Computed values

non-crystalline silicon boron aluminum oxide (B/(Si+B+Al) = 0.28, Al/(Si+B+Al) = 0.11) / r²SCAN with HSE06's shift (remark: a learned potential made the glass) / computed E_Tauc: 7.45 eV / n at 633 nm: 1.495
non-crystalline SiBAlON (13.9 at.% Si, 13.5 at.% B, 12.3 at.% Al, 48.3 at.% O and 12.1 at.% N) / r²SCAN+rVV10 (remark: a learned potential made the glass) / density: 2.487 g/cm^3 / elastic modulus: 99.5 GPa / average cation CN: 3.70 / average bond length: 1.636 angstrom / formation energy: -2.47 eV atom⁻¹
non-crystalline S-Sb-Se-Ge (35 at.% Sb, 8 at.% Se and 7 at.% Ge, balance S) / DFT-r2SCAN (remark: a learned potential made the glass) / ε(0): 18.4
amorphous Ga95W5 oxide / r²SCAN+rVV10 (remark: a learned potential made the glass) / density: 5.364 g/cm^3 / elastic modulus: 104 GPa / average cation CN: 4.66 / average bond length: 1.894 angstrom / formation energy: -2.01 eV atom⁻¹
non-crystalline SiYBAlON (21 at.% Si, 9.7 at.% Y, 5.1 at.% B, 3.1 at.% Al, 45.9 at.% O and 15.3 at.% N) / r²SCAN with HSE06's shift (remark: a learned potential made the glass) / computed E_Tauc: 5.14 eV / n at 633 nm: 1.771
non-crystalline B0.6N0.4:H (5 at.% H, ρ = 3.420 g/cm³) / DFT-r2SCAN (remark: a learned potential made the glass) / ε(0): 10.2
non-crystalline silicon yttrium aluminum oxide (Y/(Si+Y+Al) = 0.25, Al/(Si+Y+Al) = 0.22) / DFT-r2SCAN (remark: a learned potential made the glass) / ε(0): 8.53
non-crystalline SiBON (31.1 at.% Si, 8.8 at.% B, 30.1 at.% O and 30.1 at.% N) / r²SCAN+rVV10 (remark: a learned potential made the glass) / density: 2.540 g/cm^3 / elastic modulus: 132 GPa / average cation CN: 3.75 / average bond length: 1.646 angstrom / formation energy: -1.82 eV atom⁻¹